First-principles data

amorphous SiO$_{2}$ surface carrying 4.1 × 10¹⁴ OH/cm², band of the Si-O stretch of OH bonded to Si (the 3rd highest in wavenumber of 3 such; one mode per cell) at the reacting site after the step (O)2Hf(NEtMe)2* + H2O → (O)2Hf(NEtMe)(OH)* + HNEtMe (earlier: Hf(NEtMe)4 binds at O-H and loses NEtMe as HNEtMe, then the grafted group loses NEtMe as HNEtMe to another O-H), slab model with a cell area of 1.5 nm²
functional: r2SCAN+rVV10
remark: such values missed their lab check in r2SCAN+rVV10; one small patch, and a learned potential made the glass; the product may have lower forms
harmonic frequency ω: 903 cm-1
harmonic frequency ω of the deuterated analog (D for H): 904 cm-1

amorphous InGaZnO$_{4}$ surface carrying 6.9 × 10¹⁴ OH/cm², band of the bend of OH bonded to Ga and In (the higher in wavenumber of 2 such; one mode per cell) at the reacting site before the step O-GaMe2* + H2O → O-GaMe(OH)* + CH4 (earlier: GaMe3 binds at O-H and loses Me as CH4), slab model with a cell area of 1.2 nm²
functional: PBEsol
remark: such values missed their lab check in r2SCAN+rVV10; one small patch, and a learned potential made the glass; noisy force constants
harmonic frequency ω: 1046 cm-1

amorphous HfO2 with 6.7 OH per nm², band of the bend of OH bonded to two Hf (the 2nd highest in wavenumber of 7 such; one mode per cell) at the reacting site after the step O-HfCl3* + H2O → O-HfCl2(OH)* + HCl (earlier: HfCl4 binds at O-H and loses Cl as HCl), 1.2 nm² cell
functional: r2SCAN+rVV10
remark: such values missed their lab check in r2SCAN+rVV10; one small patch, and a learned potential made the glass; the product may have lower forms
harmonic frequency ω: 933 cm-1
harmonic frequency ω of the deuterated analog (D for H): 672 cm-1

β-Si$_{3}$N$_{4}$(0001) functionalized with OH at 6.0/nm² and NH at 6.0/nm², band of the bend of OH bonded to Si (mixed with the Si-O stretch of OH bonded to Si; the lower in wavenumber of 2 such; one mode per cell) at the reacting site after the step O-H* + HfCl4 → O-HfCl3* + HCl, slab model with a cell area of 1.5 nm²
functional: PBEsol
remark: such values missed their lab check in r2SCAN+rVV10; the product may have lower forms
harmonic frequency ω: 821 cm-1